Calculated properties

Within ωB97M(2) with measured sublimation enthalpies and rev-vdW-DF2's formation energy of the solid, the overall reaction 5 TiI4(g) + 23 SiCl4(g) + 16 H2(g) ⟶ Ti5Si3(s) + 20 SiCl3I(g) + 32 HCl(g) (remark: the same calculation in ωB97M-V missed its lab check) is found to have a reaction enthalpy ΔH at T = 298 K of 26.93 eV. Within r2SCAN on HSE06 geometries, a Nb_Hf-S_O pair in monoclinic HfO2 (P21/c, monoclinic) (charge 0, spin 1/2, on the O site with 3 Hf at a mean 2.08 Å, about C1 symmetry, nucleus: Nb with 6 O at 2.09 to 2.23 Å and 1 S at 2.31 Å, part of the defect and with the most spin) is found to have a Voronoi spin population of the atom of 0.722 electrons. An O atom (bonded to 2 In and 2 Ga; 3.51 Å from the defect) at an O vacancy with two H 2.1 and 4.1 Å away (charge +2; as one H on metal and a hydroxyl; the missing O was bonded to 1 In and 2 Ga; the metals nearest to the vacant site are Ga at 2.4 Å, In at 2.5 Å, Ga at 2.6 Å, In at 3.2 Å and In at 3.3 Å) in amorphous In-Ga-Zn oxide (In:Ga:Zn = 3:2:1) was studied in HSE06 on r2SCAN geometries (remark: such values missed their lab check; a learned potential made the glass), where its ¹⁷O C_Q equals -3.11 MHz. Si_C in ZrC (Fm-3m, cubic) (rich limits set by the pure elements or spontaneous vacancies, ignoring other compounds) was studied in PBEsol on r2SCAN geometries (remark: not checked against measurements), where its Si impurity formation energy in the Zr-rich limit, referenced to bulk Si equals 1.41 eV and its Si impurity formation energy in the C-rich limit, referenced to bulk Si equals 2.37 eV. the reaction Al(EtCp)(CH3)2* → Al(CH3)2* + (EtCp)* on Al/Ru-terminated RuAl(110) was studied in RPBE//rev-vdW-DF2 (remark: further bonds break past the saddle; the top lies below the separated reactants or products), where its E_TS relative to the gas-phase reactant equals -0.71 eV. An O atom (bonded to 1 In, 2 Ga and 1 Zn; 2.79 Å from the defect) at an O vacancy with one H 4.4 Å away (charge +1; as H on metal; the missing O was bonded to 2 Ga and 1 Zn; the metals nearest to the vacant site are Ga at 1.8 Å, Ga at 2.0 Å, Zn at 2.7 Å, Zn at 2.9 Å and Zn at 3.2 Å) in amorphous InGaZnO4 (cooled at 3 K/ps) was studied in LAK on r2SCAN geometries (remark: such values missed their lab check; a learned potential made the glass), where its ¹⁷O C_Q equals 2.10 MHz. The adsorbed product of the step N-H* + ZrCp(NMe2)3 → N-Zr(C5H5)(NMe2)2* + HNMe2 on AlN(10-10) surface with every topmost Al capped by one NH2 and every topmost N by one H (coverage 1.08 per nm²) was studied in r2SCAN on r2SCAN+rVV10 geometries (remark: the product may have lower forms), where its change in the vacuum energy level from the adsorbate-free to the adsorbate-covered surface equals 0.51 eV. Within r2SCAN+rVV10, polar orthorhombic (Pca21) HfO2 with Y on 12.5% of the cation sites and W on 6.25% of the cation sites (stress-free, one quasi-random Hf26Y4W2O64 cell) (remark: not checked against measurements) is found to have a cell parameter a of 5.270 angstrom, a lattice constant b of 5.051 angstrom and a c of 5.075 angstrom.